When the gas-phase conversion of SiHCl3 to SiCl3OCH2CH3 via protonolysis by CH3CH2OH with release of H2 is calculated with ωB97M-V//ωB97X-D3(BJ) (remark: this method missed its lab check on activation energies), the activation enthalpy at 298 K (from separated reactants, singlet path) is 108.7 kJ/mol.
When the aqueous cleavage of the Si-C bond of Si(OH)3-CH2Si(OH)3 (a cluster model of SiC or SiCO) by water (3 further explicit waters, in pure water, associative path) is calculated with ωB97M-V/SMD//B3LYP-D4 (remark: this method missed its lab check), the gas-phase electronic part of the Gibbs energy barrier at 25 °C is 110.1 kJ/mol, the continuum solvation part of the Gibbs energy barrier at 25 °C is 2.6 kJ/mol, the zero-point part of the Gibbs energy barrier at 25 °C is 7.2 kJ/mol, the thermal enthalpy part of the Gibbs energy barrier at 25 °C is -5.1 kJ/mol and the entropic (-TΔS) part of the Gibbs energy barrier at 25 °C is 57.2 kJ/mol.
We ran PBEsol ΔSCF on r2SCAN+rVV10 geometries on a C atom (in C12H30N3Ti; bonded to 3 H and C; one of 6 alike) of the adsorbed product of the step O-H* + Ti(NEt2)4 → O-Ti(NEt2)3* + HNEt2 on hydroxylated (001) surface of anatase TiO2 with 4.7 terminal OH groups per nm² (at a coverage of 0.78/nm²) (remark: its lab check passed, but had no case like this; the real surface's full reconstruction is left out; the product may have lower forms) and found that its core-level C 1s binding energy (from the vacuum level of the adsorbate-free surface, calibrated to one measured line) is 289.76 eV.
When an extra Sb atom in amorphous Ni50Zr50 (relaxed from the largest voids, mean over sites) is calculated with r²SCAN (remark: not checked against measurements; a learned potential made the glass), the solution energy (against bulk Sb) is -0.66 eV and the solution energy at the easiest hop's saddle (against bulk Sb) is 0.29 eV.
We ran rev-vdW-DF2 on SiH3Cl* → SiH3* + Cl* on a NiSi(111) slab (Ni/Si-terminated) with a preadsorbed Cp coverage of 1.9 nm⁻² (surface cell area 1.54 nm²) (remark: this method missed its lab check on clean surfaces' barriers; an adsorbed state may be short-lived) and found that its activation barrier from the adsorbed reactant is 0.16 eV.
We ran HSE06 on r2SCAN geometries on an O vacancy holding one H (charge 0; as H on metal; the missing O was bonded to 1 In, 1 Ga and 1 Zn; nearest metals Zn at 1.7 Å, Ga at 2.0 Å, In at 2.6 Å, Ga at 3.1 Å and Ga at 3.3 Å) in amorphous In-Ga-Zn oxide (In:Ga:Zn = 1:2:1) (remark: not checked against measurements; a learned potential made the glass; it may ionize in a larger cell; this form is never the stable one in HSE06) and found that its standard deviation of the whole ESR pattern from In, Ga and H hyperfine splittings is 174.8 mT, its standard deviation of the whole ESR pattern from In, Ga and H hyperfine splittings (without the nucleus that adds most) is 114.8 mT and its participation ratio of the spin (as a share of a cell of about 170 atoms) is 0.029.
When the reaction Al(iPr-amd)I2* → Al(iPr-amd)I* + I* on Al/Cu-terminated θ-CuAl2(101) (iPr-amd: N,N'-diisopropylacetamidinate) is calculated with harmonic transition-state theory on optB88-vdW//rev-vdW-DF2 (remark: the same calculation in rev-vdW-DF2 missed its lab check on barriers), the log10 of the forward rate constant in s⁻¹ (200 °C) is 11.9, the log10 of the forward rate constant in s⁻¹ (300 °C) is 12.0, the log10 of the forward rate constant in s⁻¹ (400 °C) is 12.1, the log10 of the backward rate constant in s⁻¹ (300 °C, per site at unit coverages) is 7.6 and the log10 of the reaction probability per collision from the gas (300 °C) is 0.0.
We ran ωB97M-V//ωB97X-D3(BJ) on the oxidative addition Ru(CO)4(g) + HBr(g) → RuHBr(CO)4(g) (remark: this method missed its lab check on transition metals' reaction enthalpies) and found that its reaction enthalpy at 298 K is -173.6 kJ/mol, its Gibbs energy of reaction at 100 °C and 1 bar is -117.0 kJ/mol, its Gibbs energy of reaction at 200 °C and 1 bar is -101.6 kJ/mol, its Gibbs energy of reaction at 300 °C and 1 bar is -86.1 kJ/mol and its Gibbs energy of reaction at 400 °C and 1 bar is -70.8 kJ/mol.
We ran r2SCAN+rVV10 on wurtzite AlN co-doped with Ca (4.17% of cation sites) and Ge (4.17% of cation sites) (fully relaxed, one Al44Ca2Ge2N48 SQS, uniform switching through the layered hexagonal (P6_3/mmc) structure) and found that its volume per cation site (at the transition state) is 20.09 Å³, its c/a ratio (at the transition state) is 1.293 and its calculated band gap (at the transition state) is 3.04 eV.
We ran r²SCAN on Co-for-Al substitution at the Σ3 (112)[1-10] STGB of L1₂-ordered Al3Sc (areal solute density 1.22 atoms/nm²) (remark: the functionals differ on the solute's moment) and found that its magnetic moment of the Co solute is 1.21 μB.
We ran r²SCAN on interstitial Ga in amorphous Ta39Al14N47 (seeded in the largest open-volume sites and relaxed, site-averaged) (remark: this method missed its lab check; a learned potential made the glass; other atoms move most in some hops; single hops understate the barrier to diffusion) and found that its barrier of the easiest single hop is 1.23 eV and its solution energy at the easiest hop's saddle (against bulk Ga) is 3.03 eV.
We ran HSE06 (partly with r2SCAN force constants) + T-matrix and Boltzmann transport on an Ir-on-Ga substitution in zinc-blende GaAs (F-43m) (net charge +1, 1 unpaired e⁻, 1E20 defects/cc, temperature 300 K, relaxation-time approx., free-carrier scattering omitted) (remark: the same calculation in r2SCAN missed its lab check on dopants that give free carriers; the defect's scattering is probably a little low; leaves out scattering by the defect's spin or reorientation; rough, as its electronic state depends on the k-points) and found that its phonon frequency (below which 50% of the heat is carried) is 2.5 THz and its phonon mean free path (below which 50% of the heat is carried) is 50 nm.
We ran HSE on a vacant Hf site paired with a S-on-O substitution in monoclinic HfO2 (charge -1, spin 1/2, on the O site with 3 Hf at a mean 2.08 Å, about C1 symmetry, nucleus: O with 3 Hf at 2.03 to 2.18 Å, 5.01 Å from the atom with the most spin) (remark: this charge is never the stable one) and found that its isotropic ¹⁷O hyperfine coupling a is -2.50 MHz, its axial ¹⁷O hyperfine coupling b (A∥ = a + 2b) is -1.58 MHz, its net spin on the atom (in its Voronoi cell) is 0.009 electrons and its net p spin on the atom (in its PAW sphere) is 0.007 electrons.
When thermal ALD of Mo on Mo(111) from MoO2Br2, then N2H4 (doses: 10 Pa for 2 s then 100 Pa for 10 s, with 5 s purges) is calculated with a mean-field microkinetic model on rev-vdW-DF2 (worse than guessing on published processes) (remark: this model missed its lab check; a real surface may go on oxidising; saturation is unsure, as dense layers rebuild the surface; no growth of Mo, with solid MoO2 favoured; that may be false, as this functional puts deposition too far uphill), the net Mo growth per cycle (300 °C) is 0.0068 atoms/nm² and the net Mo growth per cycle (400 °C) is 0.099 atoms/nm².
We ran r²SCAN on antipolar orthorhombic (Pbca) HfO2 co-doped with 3.12 cat.% Sr and 3.12 cat.% Mo (cell and ions relaxed to zero stress, single Hf30SrMoO64 SQS cell) (remark: not checked against measurements) and found that its shortest edge of the pseudocubic cell is 5.019 Å, its middle edge of the pseudocubic cell is 5.079 Å and its longest edge of the pseudocubic cell is 5.237 Å.
When the band of the bend of CH bonded to two C and W (mixed with the C-C stretch of CH bonded to two C and W; the 4th highest in wavenumber of 7 such; 2 modes per cell) at the reacting site after the step aniline → NHPh* + H* (aniline dissociates at a bond to H) on W(110) (clean) (cell area 1.1 nm²) is calculated with r2SCAN+rVV10 (remark: the product may have lower forms), the share of the named motion in the band is 51 %.
We ran r2SCAN+rVV10 on an adsorbed antimony cluster of 3 atoms on clean ZrN(100) (lowest-energy geometry found, no chemical reaction with the support) (remark: this method missed its lab check) and found that its binding energy per atom against isolated adatoms (positive if bound) is -0.21 eV and its binding energy per atom against free atoms (positive if bound) is 3.28 eV.
We ran rev-vdW-DF2//r2SCAN+rVV10 on the reaction 1/2 O2(g) → O(surface) on Ge(110), with one H on each top Ge atom, after adsorbing 8.8 O per nm² (1.36 nm² cell) (remark: r2SCAN+rVV10 missed its lab check on metals) and found that its mean reaction energy (from zero up to this coverage) is -2.72 eV and its mean reaction energy (from 4.4 per nm² up to this coverage) is -2.69 eV.
When a Zn atom (bonded to 4 O; 3.80 Å from the defect) at an O vacancy with one H 3.2 Å away (charge -1; as H on metal; the missing O was bonded to 2 In, 1 Ga and 1 Zn; the metals nearest to the vacant site are Ga at 1.5 Å, In at 1.9 Å, In at 2.1 Å, Ga at 3.7 Å and In at 3.8 Å) in amorphous In-Ga-Zn oxide (In:Ga:Zn = 4:1:1) is calculated with LAK on r2SCAN geometries (remark: such values missed their lab check; a learned potential made the glass; it may ionize in a larger cell; metals trap two of the electrons, and in HSE06 such forms are almost never as stable as charge +1; includes a lasting rearrangement of the glass), the quadrupole coupling C_Q of ⁶⁷Zn is 18.9 MHz.
When a H interstitial paired with a Ti-on-Mg substitution in periclase (MgO) (charge -1, C3v symmetry, local vibrational mode: the 2nd highest of 2, 2-fold degenerate) is calculated with PBEsol at r2SCAN's lattice, the harmonic wavenumber is 1568 cm-1.
When an ordered monolayer of C6H6O (R-OH → RO* + ½ H2, R = phenyl) on bare Ir(111) (5.24 molecules per nm², 2 per cell) is calculated with r2SCAN+rVV10 on rev-vdW-DF2 geometries (remark: not checked against measurements), the work function of the uncoated surface is 5.64 eV.
We ran r²SCAN on Bi solute in hexagonal NbN (P-6m2) (chemical potentials bounded by the elemental phases or spontaneous vacancy formation, competing compounds not considered) (remark: this method missed its lab check; this route is in doubt) and found that its equilibrium activation energy of diffusion by N vacancies, from its most stable site (Nb-rich) is 8.83 eV and its equilibrium activation energy of diffusion by N vacancies, from its most stable site (N-rich) is 16.80 eV.
We ran DD-PBE0 on an O vacancy holding one H in amorphous In-Sb oxide (In:Sb = 5:1) (per-site values, averaged) (remark: a learned potential made the glass; not checked against measurements; some of its traps are shallow in r2SCAN, and may ionise in a larger cell) and found that its transition level below conduction band (+1/-1) is -0.50 eV and its transition level below conduction band (+1/-1, after any downhill hop at each charge) is -0.84 eV.
We ran r2SCAN+rVV10 on the reaction O-H* + Si2Cl6 → O-Si(SiCl3)Cl2* + HCl (first ligand exchange; SiCl3 = trichlorosilyl) on monoclinic ZrO2(-111) hydroxylated to 4.5 bridging OH/nm² (1.33 nm² supercell) and found that its highest occupied level of the slab (before the step, relative to vacuum) is -6.53 eV, its lowest unoccupied level of the slab (before the step, relative to vacuum) is -2.10 eV, its highest occupied level of the slab (after the step, with any gaseous product gone, relative to vacuum) is -6.99 eV and its lowest unoccupied level of the slab (after the step, with any gaseous product gone, relative to vacuum) is -2.98 eV.